Simulation summary

Calculations on a Tc atom occupying an Al lattice site in corundum (aluminum(III) oxide) (charge +2, spin 1, about C1 symmetry, nucleus: O with 3 Al at 1.91 to 2.07 Å and 1 Tc at 1.99 Å, 1.99 Å from the atom with the most spin) with HSE06 yield a principal ¹⁷O hyperfine value (smallest in size) of 1.47 MHz, a principal ¹⁷O hyperfine value (middle in size) of 2.43 MHz, a principal ¹⁷O hyperfine value (largest in size) of -8.42 MHz and a core-polarization part of the isotropic ¹⁷O hyperfine coupling of 1.67 MHz.

Calculations on an Ir atom occupying a Si lattice site in hexagonal niobium disilicide [P6222, No. 180] (Δμi ≤ 0 and vacancy E_f ≥ 0 as the only bounds on the rich limits, no limits from other compounds) with optB86b-vdW on r²SCAN geometries (remark: not checked against measurements) yield a solution energy (Nb-rich, Ir from bulk Ir) of 0.51 eV and a solution energy (Si-rich, Ir from bulk Ir) of 1.31 eV.

With ωB97M-V/SMD//B3LYP-D4, we obtain for Si–N bond cleavage in Si(CH3)2(NH2)-NHSiH3 (a cluster model of SiCN) by H3PO4 together with H3O⁺ in aqueous solution (3 extra explicit H2O, [preassociated etchant] = 1 M, associative alternative to the lowest-energy path found) (remark: this method missed its lab check; rough, as a constrained structure stands in for a saddle; ωB97M-V's Si-N barriers are far below those from measured etch rates) a Gibbs energy barrier at 25 °C (largest rise from the reactants or any minimum reached first) of 40.0 kJ/mol.

With TASK on r²SCAN+rVV10 geometries, we obtain for γ-InSe (R3m) doped with Cd on 2% of the In sites (3.4×10²⁰ cm⁻³) (layered bulk, q = 0 dopants in a periodic supercell, site adjacent to 3 Se and 1 In on the +z side of its layer, cell fixed at the host r2SCAN+rVV10 lattice, dopant site 3m, spin-orbit coupling not included) (remark: the same calculation in HSE06 missed its lab check; another form is close in energy, and other methods may prefer it) a calculated change in the band gap (undoped host with as many holes in jellium) of 0.011 eV, a rise of the absorption edge (undoped host with as many holes in jellium) of 0.478 eV, an optical effective mass (undoped host with as many holes in jellium) of 0.528 m_e and a unscreened plasma energy (undoped host with as many holes in jellium) of 0.942 eV.

Calculations on an Rh atom inserted into amorphous Hf2Si2O5N2 (charge state 0, ground-state site in each structural model, averaged over models) with DD-PBE0 on r²SCAN geometries (remark: not checked against measurements; a learned potential made the glass) yield a solution energy (against a free Rh atom) of -2.56 eV.

With r²SCAN on r²SCAN+rVV10 geometries, we obtain for intact adsorbed Mo(CO)6 on (-111)-oriented monoclinic HfO2 with a hydroxylated surface holding 2.3 terminal OH, 2.3 bridged OH and 2.3 H2O per square nanometre (θ = 0.76 nm⁻²) a shift of the vacuum level by the adsorbate (relative to the adsorbate-free surface) of -0.29 eV.

Calculations on Sn-doped InAlP2 (P-4m2, 1.4×10²¹ cm⁻³, 12.5% of In sites substituted) (ordered alloy supercell, periodic charge-neutral doping, pristine r2SCAN lattice constants, SOC not included) with r²SCAN (remark: not checked against measurements) yield a calculated band gap of the undoped host of 1.919 eV.

Calculations on an O atom (of a hydroxyl; neighbours Zn at 1.96 Å (which has 5 O), Zn at 2.03 Å (4 O), In at 2.56 Å (4 O); H at 0.974 Å; 0.97 Å from the defect) at interstitial H (charge -1; as a hydroxyl; nearest metals Zn at 2.4 Å, Zn at 2.4 Å, Zn at 2.4 Å, Ga at 2.6 Å and In at 2.7 Å) in amorphous In-Ga-Zn oxide (In:Ga:Zn = 1:3:2) with HSE06 ΔSCF on r²SCAN geometries (remark: a learned potential made the glass; metals trap two of the electrons, and in HSE06 such forms are almost never as stable as charge +1; includes a lasting rearrangement of the glass; without the cell's charged background, about 0.2 eV higher per unit of positive charge) yield a core-level O 1s binding-energy shift (relative to its element's mean in the defect-free film) of 0.39 eV.

Calculations on the reaction HfH(NH2)CpCl2* → HfHCpCl2* + NH2* on Hf/N-terminated HfN(100) with RPBE//rev-vdW-DF2 yield an activation barrier from the adsorbed reactant of 0.85 eV.

Calculations on gaseous SnF4(PH3) (name: tetrafluoro(phosphine)tin) with binary-encounter-Bethe (BEB) theory on G0W0 levels//ωB97X-D3(BJ) (remark: not checked against measurements) yield an electron energy at the peak of the ionization cross section of 96 eV.

Calculations on the gas-phase proton-transfer reaction SiH(CH3)3 + HBr → SiHBr(CH3)2 + CH4 with transition-state theory with Eckart tunneling on PW6B95-D3(BJ)//ωB97X-D3(BJ) (remark: the same calculation in ωB97M-V missed its lab check on rates) yield a log10 of the rate constant in cm³ molecule⁻¹ s⁻¹ (100 °C, high-pressure limit) of -31.8, a log10 of the rate constant in cm³ molecule⁻¹ s⁻¹ (200 °C, high-pressure limit) of -27.9, a log10 of the rate constant in cm³ molecule⁻¹ s⁻¹ (300 °C, high-pressure limit) of -25.2 and a log10 of the rate constant in cm³ molecule⁻¹ s⁻¹ (400 °C, high-pressure limit) of -23.4.

Calculations on amorphous Ni72Al18C10 (melt-quenched, begun with parallel moments) with PBEsol (remark: some light atoms bonded to each other; a learned potential made the glass) yield a shortest distance from C to the nearest C of 1.46 Å, a shortest distance from C to the nearest Al of 2.18 Å, a shortest distance from C to the nearest Ni of 1.79 Å, a shortest distance from Al to the nearest Al of 2.58 Å, a shortest distance from Al to the nearest Ni of 2.25 Å and a shortest distance from Ni to the nearest Ni of 2.24 Å.

Calculations on hexagonal cobalt metal [P63/mmc, No. 194] (one-dimensional strain normal to (0001), laterally clamped) with PBEsol (remark: past the first instability in PBEsol) yield a magnetic moment (per 2-atom cell, at 30% tensile strain) of 3.61 μB.

With r²SCAN, we obtain for an Au atom occupying a Sn lattice site in rutile tin(IV) oxide [P42/mnm, No. 136] (ground-state structure at each charge state q) (remark: not checked against measurements) a lowest principal value of the elastic dipole (positive if it expands the crystal) (charge +1, Fermi level at the valence band top) of -6.7 eV, a middle principal value of the elastic dipole (positive if it expands the crystal) (charge +1, Fermi level at the valence band top) of -2.1 eV and a highest principal value of the elastic dipole (positive if it expands the crystal) (charge +1, Fermi level at the valence band top) of -2.1 eV.

With PBEsol ΔSCF on r²SCAN+rVV10 geometries, we obtain for an N atom (in a molecule with no bond to the surface; bonded to 2 H and C; accepting an H bond from O, donating an H bond to O) of intact adsorbed MeNH2 on a-SiO2 (4.1 OH/nm²) (θ = 0.69 nm⁻²) (remark: not checked against measurements; one small patch, and a learned potential made the glass; the surface is metastable, as it has a lower form) a core-level N 1s binding-energy shift (relative to N bonded to 2 H and C in gaseous MeNH2) of 0.30 eV.

Calculations on the second transition state in the aqueous cleavage of the Si-O bond of SiF-O at a bridgehead of the cage Si(OSiH2O)3SiH (a cluster model of SiO2) by HF (3 further explicit waters, etchant at 1 mol/L, associative path; at this point: H transfer) with ωB97M-V/SMD//B3LYP-D4 yield a Si-O Wiberg bond order (bond to the leaving group) of 0.40, an intrinsic atomic orbital charge on the central Si of 1.97 e and an intrinsic atomic orbital charge on the leaving O of -0.90 e.

Calculations on CO release from adsorbed Rh(acac)(CO)2, leaving Rh(acac)(CO)* and CO*, over Rh(211) at a precoverage of 7.9 NH per nm² (1.78 nm² cell, acac: acetylacetonate) with r²SCAN+rVV10//rev-vdW-DF2 (remark: the same calculation in rev-vdW-DF2 missed its lab check on clean surfaces' barriers; the barrier may be too high, as the path starts above the reactants' lowest state; the layer rearranges into a higher form than its reference, and a lower one may exist; the slab's lower magnetic state isn't used; it binds differently on the clean surface) yield an energy of the transition state less that on the clean surface, both relative to the gas of 2.74 eV.

Calculations on a Ta atom occupying a Zr lattice site in m-zirconium(IV) oxide (charge 0, spin 1/2, about C1 symmetry, nucleus: O with 3 Zr at 2.17 to 2.25 Å and 1 Ta at 2.23 Å, 2.23 Å from the atom with the most spin) with r²SCAN on HSE06 geometries (remark: in a test radical the isotropic part was over 25% off the all-electron value) yield an isotropic ¹⁷O hyperfine coupling a of 0.13 MHz and an axial ¹⁷O hyperfine coupling b (A∥ = a + 2b) of -1.58 MHz.

Calculations on Sb/Zn(0001) (single adatom) with transition-state theory on PBEsol with r²SCAN+rVV10's prefactor (remark: the same calculation in r2SCAN+rVV10 missed its lab check on barriers) yield a rate per path of hopping in the easiest direction (25 °C) of 2.2e+10 s⁻¹ and a rate per path of hopping in the easiest direction (100 °C) of 5.4e+10 s⁻¹.

Calculations on an isolated W adatom on a freestanding 2H-phase WSe2 monolayer biaxially stretched by 4% with HSE06 (remark: the same atoms are lower as another defect; such sites, shapes and spins missed their lab check) yield a net spin moment (charge +1) of 1 μB and a net spin moment (charge 0) of 0.0 μB.

With r²SCAN+rVV10//rev-vdW-DF2, we obtain for the reaction (Cp)* → cyclo[CCHCHCHCH]* + H* on Si-terminated MnP-type RhSi(011) (axes b < a < c) precovered with 12.6 Si per nm² (in-plane cell area 1.58 nm²) (remark: not checked against measurements; the surface itself rearranges; the search may have missed a lower arrangement of the layer) a reaction energy (each species adsorbed separately) of -0.07 eV.

With TASK, we obtain for a Si dangling bond (backed by one Ge, one O and one Si) with Sb in place of the Si near the interface of SiO2 on Si0.5Ge0.5(001) strained to Si (0.7 Å from interface 2 on the Si0.5Ge0.5 side) (remark: one site in one model; one charge is only metastable; the same calculation in HSE06 missed its lab check) a transition level above valence band of Si0.5Ge0.5 (0/-1) of 1.64 eV, a transition level above valence band of Si0.5Ge0.5 (0/-2) of 1.41 eV and a transition level above valence band of Si0.5Ge0.5 (-1/-2) of 1.18 eV.

Calculations on H loss from W(CH3)6* to form W(CH2)(CH3)5* and H* on the Si-terminated (112) facet of tetragonal-phase WSi2 already carrying 14.5 Si adatoms per nm² (in-plane cell area 1.24 nm²) with optB88-vdW//rev-vdW-DF2 (remark: the same calculation in rev-vdW-DF2 missed its lab check on clean surfaces' barriers; the search may have missed a lower arrangement of the layer; a lower path, on which other bonds change too, may exist; the barrier may be too low, as DFT didn't follow the whole path) yield an energy of the transition state relative to the gas-phase reactant of 1.17 eV.

Calculations on a Co atom occupying an Y lattice site in bixbyite yttrium sesquioxide (at the Y site with 6 O neighbors (average distance 2.28 Å), spin moment 3 μB in the -1 charge state and 2 μB in the -2 charge state, with the -1 charge state in a metastable structure) with HISS (remark: one vibration describes it poorly; the host also self-traps holes; such values missed their lab check) yield an emission width at 0 K (hole capture at charge -2) of 0.45 eV.

With TASK, we obtain for a V_O–2H complex near the Al2O3/GaN(0001) interface (amorphous Al2O3 on GaN(0001) (Ga face), interface no. 1, 1.1 Å from the interface into the Al2O3) (remark: one site in one model; a metastable level in HSE06; the same calculation in HSE06 missed its lab check) a transition level above valence band of GaN (+2/+1) of 2.80 eV and a transition level above valence band of GaN (+1/0) of 0.82 eV.

With HISS, we obtain for As on B's site in cubic BAs [F-43m] (net spin 0 μB at charge +2 and 1 μB at charge +1) (remark: such values missed their lab check) an emission width at 0 K (electron capture at charge +2) of 0.12 eV and an emission width at 0 K (hole capture at charge +1) of 0.12 eV.

With ωB97M-V//ωB97X-D3(BJ), we obtain for the gas-phase reaction Ir(acac) + CH4 → IrH(acac)(CH3) (acac: acetylacetonate) a Eckart tunneling factor at the highest transition state (100 °C) of 1, a Eckart tunneling factor at the highest transition state (200 °C) of 1, a Eckart tunneling factor at the highest transition state (300 °C) of 1 and a Eckart tunneling factor at the highest transition state (400 °C) of 1.

Calculations on the reaction Al(Me-amd)(CH3)* → Al(Me-amd)* + CH3* on Al/Cu-terminated η2-CuAl(001) (axes b < c < a) (Me-amd: N,N'-dimethylacetamidinate) with r²SCAN+rVV10//rev-vdW-DF2 (remark: the same calculation in rev-vdW-DF2 missed its lab check) yield an activation barrier from the adsorbed reactant of 1.80 eV.

With ωB97M-V//r²SCAN+rVV10, we obtain for the ligand transfer F* + SOCl2 → Cl* + SOFCl, which hands Cl to a top Mg atom (originally bonded to 5 F) on MgF2(110) (1.58 nm² cell) (remark: r2SCAN+rVV10 missed its lab check on barriers; a lower path may exist) an activation barrier (from the adsorbed state) of 1.19 eV, a transition-state energy (relative to the separated reactants) of 0.04 eV and a reverse barrier (from the adsorbed products) of 0.17 eV.

Calculations on a Hf–Zr defect pair (Hf_Al–Zr_Al) in 2H-aluminium nitride (charge 0, spin 1, about Cs symmetry, nucleus: Al with 4 N at 1.86 to 1.90 Å, 3.2 Å from the atom with the most spin, mean of 2 alike) with HSE06 (remark: the ground state is unsure) yield a net spin on the atom (in its Voronoi cell) of 0.006 electrons, a net s spin on the atom (in its PAW sphere) of 0.001 electrons and a net p spin on the atom (in its PAW sphere) of 0.002 electrons.

Calculations on an O atom (bonded to 1 In and 2 Zn; 3.98 Å from the defect) at an O vacancy (charge +2; the missing O was bonded to 1 In and 2 Zn; nearest metals Zn at 2.0 Å, In at 2.1 Å, Zn at 2.4 Å, Zn at 3.4 Å and Zn at 3.4 Å) in amorphous In-Zn oxide (In:Zn = 1:1) with HSE06 on r²SCAN geometries (remark: such values missed their lab check; a learned potential made the glass; includes a lasting rearrangement of the glass) yield a quadrupole coupling C_Q of ¹⁷O of 5.56 MHz.

With PBEsol, we obtain for Pca2₁ HfO2 with Y on 3.12% and P on 3.12% of the cation sites (cell relaxed to zero stress, single Hf30YPO64 SQS, lowest-energy polarization inversion path found with no imposed uniformity, 32 f.u.) (remark: not checked against measurements; its saddle is one of uniform reversal) a switching barrier of 17.3 meV per formula unit.